v2-sregTM gives scheelite-type barium tungstate (+2% isotropic strain within the (001) plane) a computed band gap of 4.90 eV.
hybrid DFT (HSE06) gives Hf2GaC (space group R-3m) (+0.75% uniaxial strain along [11-20]) a computed band gap of 0.00 eV.
HSE06@PBE gives NaBaP (space group P-62m) a computed band gap of 1.56 eV.
DFT-LDA gives tetragonal Cl4K2O2Ru (space group I4/mmm) a computed band gap of 1.40 eV.